{"formula": "TaW2N3", "sg": "P-6m2, #187", "xc": "DFT (PBE)", "electronic DOS in a window of about ±0.2 eV centered on the Fermi energy [states/eV per atom]": 0.420}
{"formula": "VN", "sg": "P6_3/mmc, #194", "case": "(0001)-plane biaxial strain: -1%", "xc": "DFT (PBE)", "electronic DOS in a window of about ±0.2 eV centered on the Fermi energy [states/eV per atom]": 0.359, "average electron speed at the Fermi level [10⁵ m/s]": 2.677, "strain energy per atom [meV atom⁻¹]": 3.563, "average in-plane normal stress (+ tensile, − compressive) [GPa]": -7.412}
{"formula": "HfVSi2", "sg": "R-3m, #166", "case": "in the HfTaSi2 lattice", "xc": "DFT (PBEsol)", "electronic DOS in a window of about ±0.2 eV centered on the Fermi energy [states/eV per atom]": 0.750, "average electron speed at the Fermi level [10⁵ m/s]": 2.924}
{"formula": "Zr3C2", "sg": "P6_3/mmc, #194", "xc": "DFT (r2SCAN)", "electronic DOS in a window of about ±0.2 eV centered on the Fermi energy [states/eV per atom]": 0.204}
{"formula": "HfZr", "sg": "Pm-3m", "xc": "DFT (PBEsol)", "electronic DOS in a window of about ±0.2 eV centered on the Fermi energy [states/eV per atom]": 1.745, "average electron speed at the Fermi level [10⁵ m/s]": 3.911, "total energy with respect to the CuPt structure type [meV atom⁻¹]": 63.87}
{"formula": "Ti4Al2CN", "sg": "P-3m1, #164", "case": "(0001)-plane biaxial strain: +2.25%, cell clamped out of plane", "xc": "SCAN", "electronic DOS in a window of about ±0.2 eV centered on the Fermi energy [states/eV per atom]": 0.422}
{"formula": "PbHgSe2", "sg": "R-3m, #166", "xc": "DFT (PBEsol)", "electronic DOS in a window of about ±0.2 eV centered on the Fermi energy [states/eV per atom]": 0.199, "average electron speed at the Fermi level [10⁵ m/s]": 5.084}
{"formula": "W2CuAl5", "sg": "P4/mmm, #123", "case": "(110)-plane biaxial strain: -0.8%", "xc": "SCAN", "remark": "doubtful", "electronic DOS in a window of about ±0.2 eV centered on the Fermi energy [states/eV per atom]": 0.094}
{"formula": "Ta2GeSi3", "sg": "Amm2", "xc": "BLYP", "electronic DOS in a window of about ±0.2 eV centered on the Fermi energy [states/eV per atom]": 0.310}
{"formula": "ScSbGe2Te2", "sg": "P4mm", "case": "+1% biaxial strain in the (001) plane", "xc": "DFT (PBE)", "remark": "doubtful", "electronic DOS in a window of about ±0.2 eV centered on the Fermi energy [states/eV per atom]": 0.503}
{"formula": "LiLaCdP2", "sg": "Pmmm, #47", "case": "P = 10 GPa", "xc": "DFT (r2SCAN)", "electronic DOS in a window of about ±0.2 eV centered on the Fermi energy [states/eV per atom]": 0.180}
{"formula": "TiPbS2Se2", "sg": "P3m1", "case": "+1.5% biaxial strain in the (0001) plane, other dimensions held", "xc": "rev-vdW-DF2", "remark": "doubtful", "electronic DOS in a window of about ±0.2 eV centered on the Fermi energy [states/eV per atom]": 0.293}